formula & system & functional & remark & reaction barrier referenced to the separately adsorbed reactants [eV] \\
\hline
cyclo[CCH2CH2CH(O)CHCH2CH2CH]* + O* → cyclo[CCH(O)CH2CH2CCHCH2CH2]* + OH* on Rh(111) & - & rev-vdW-DF2 & this method missed its lab check & 1.11 \\
reaction CH3CH(CH3)NC(CH3)(O)NCH(CH3)CH3* + O* → CH3CH(CH3)NC(CH3)(O)NC(CH3)CH3* + OH* on the Co(0001) surface & - & optB88-vdW//rev-vdW-DF2 & the same calculation in rev-vdW-DF2 missed its lab check & 1.42 \\
the reaction Mo(OH)Cl4* + H* → MoCl4* + H2O* on Mo(110) & - & rev-vdW-DF2 & this method missed its lab check; only an estimate, as no saddle converged & 0.90 \\
the reaction Rh(acac)* + H* → Rh* + Hacac* on Al/Rh-terminated RhAl(110) & Hacac: acetylacetone (enol), acac: acetylacetonate & rev-vdW-DF2 & this method missed its lab check; a much lower path may exist; an earlier saddle may be higher & 1.74 \\
Al(C2H5)3Br(ads) + TiBr3(ads) → Al(C2H5)2Br(ads) + Ti(C2H5)Br3(ads) on Al-terminated γ-TiAl(110) & - & RPBE//rev-vdW-DF2 & may include the slab's own magnetism & 0.67 \\
reaction TiCl4* + Si* → TiCl3* + SiCl* on Si-terminated TiSi(210) (axes b < c < a) & - & optB88-vdW//rev-vdW-DF2 & the same calculation in rev-vdW-DF2 missed its lab check; a lower minimum lies just before the saddle & 0.88 \\
Si2H6* + F* reaction yielding SiH3SiH2* + HF* on the Si-terminated (021) face of TiSi2 in the C49 structure (axis convention a < c < b) & - & r2SCAN+rVV10//rev-vdW-DF2 & the same calculation in rev-vdW-DF2 missed its lab check; a lower path, on which other bonds change too, may exist & 1.41 \\
conversion of adsorbed MoO2Br2 and adsorbed SiH3 into adsorbed MoO2Br and adsorbed SiH3Br on Si-terminated Mo3Si(110) & - & r2SCAN+rVV10//rev-vdW-DF2 & the same calculation in rev-vdW-DF2 missed its lab check; close to its periodic image, so may depend on the cell's size; a lower path, on which other bonds change too, may exist & 0.89 \\
the reaction Ti(N(CH3)2)2Cl2* + AlCl2* → Ti(N(CH3)2)2Cl* + AlCl3* on Al-terminated Al3Ti(110) & - & RPBE//rev-vdW-DF2 & - & 0.52 \\
formation of adsorbed CH4 from Ti(CH3)* and H*, leaving Ti*, on N/Ti-terminated TiN(100) & - & r2SCAN+rVV10//rev-vdW-DF2 & the same calculation in rev-vdW-DF2 missed its lab check; the saddle is only one stage's, and another may be higher; a lower minimum lies just before the saddle; DFT didn't follow the whole path & 0.46 \\
conversion of Ta(CH3)2(NH2)Cl2* + H* to Ta(CH3)(NH2)Cl2* + CH4* on the N termination of ε-TaN(10-11) & - & RPBE//rev-vdW-DF2 & - & 1.42 \\
conversion of adsorbed AlH(CH3)2 and adsorbed TaI5 into adsorbed AlH(CH3)2I and adsorbed TaI4 on Al-terminated Al3Ta(110) & - & optB88-vdW//rev-vdW-DF2 & the same calculation in rev-vdW-DF2 missed its lab check; only an estimate, as no saddle converged & 0.61 \\
the reaction MoBr4* + Si* → MoBr3* + SiBr* on Si-terminated tetragonal MoSi2(112) & - & r2SCAN+rVV10//rev-vdW-DF2 & the same calculation in rev-vdW-DF2 missed its lab check; a lower path, on which other bonds change too, may exist & 1.28 \\
reaction Ni(Cp)* + H* → Ni* + CpH* on Si-terminated NiSi2(111) & - & RPBE//rev-vdW-DF2 & the saddle is only one stage's, and another may be higher; DFT didn't follow the whole path & 1.41 \\
the reaction Al(CH3)2Cl* + IrF6* → Al(CH3)2ClF* + IrF5* on Al/Ir-terminated IrAl(110) & - & r2SCAN+rVV10//rev-vdW-DF2 & the same calculation in rev-vdW-DF2 missed its lab check; the surface itself rearranges; further bonds break past the saddle & 0.25 \\
reaction Ni(tmeda)Cl* + AlH(CH3)2Cl* → Ni(tmeda)(CH3)Cl* + AlH(CH3)Cl* on Al/Ni-terminated NiAl(110) & tmeda: tetramethylethylenediamine & r2SCAN+rVV10//rev-vdW-DF2 & the same calculation in rev-vdW-DF2 missed its lab check; only an estimate, as no saddle converged; further bonds break past the saddle & 1.19 \\